Q: What does r²SCAN+rVV10 give for 1L-TiNBr/1L-PtSe2?
A: The binding energy is 12.0 meV/Å², the spacing is 3.48 Å and the interface dipole is -0.0623 eV.

Task: estimate the r²SCAN+rVV10 result for 1L-ZrSSe/1L-WSi2N4.
Answer: binding energy 16.7 meV/Å², spacing 3.38 Å and interface dipole 0.140 eV

Task: estimate the r²SCAN+rVV10 result for 1L-PtTeS/1L-PtS2.
Answer: binding energy 15.3 meV/Å², spacing 3.25 Å and interface dipole 0.125 eV

Q: What does r²SCAN+rVV10 give for SnS2 on TeO2?
A: The binding energy is 13.6 meV/Å², the spacing is 3.08 Å and the interface dipole is 0.0371 eV.

Q: What does r²SCAN+rVV10 give for 1L-ZrS2/1L-WSeS?
A: The binding energy is 15.5 meV/Å², the spacing is 3.30 Å and the interface dipole is 0.0570 eV.

Task: estimate the r²SCAN+rVV10 result for In2Se3-oct on HfNBr.
Answer: binding energy 12.9 meV/Å², spacing 3.56 Å and interface dipole 0.102 eV

Q: What does r²SCAN+rVV10 give for MoSi2N4 on PtSe2?
A: The binding energy is 16.7 meV/Å², the spacing is 3.44 Å and the interface dipole is -0.154 eV.

Task: estimate the r²SCAN+rVV10 result for 1L-ZrS2/1L-MoTe2 (remark: unreliable, as it has next to no gap).
Answer: binding energy 15.8 meV/Å², spacing 3.57 Å and interface dipole 0.242 eV

Task: estimate the r²SCAN+rVV10 result for 1L-PtTeS/1L-MoSe2.
Answer: binding energy 16.9 meV/Å², spacing 3.31 Å and interface dipole 0.273 eV

Q: What does r²SCAN+rVV10 give for 1L-PtO2/1L-GaS?
A: The binding energy is 15.0 meV/Å², the spacing is 3.02 Å and the interface dipole is 0.130 eV.

Q: What does r²SCAN+rVV10 give for 1L-ZnPS3/1L-BiTeCl?
A: The binding energy is 10.9 meV/Å², the spacing is 3.38 Å and the interface dipole is 0.0239 eV.

Q: What does r²SCAN+rVV10 give for WSSe on Mo0.75W0.25S2?
A: The binding energy is 18.0 meV/Å², the spacing is 3.47 Å and the interface dipole is -0.0856 eV.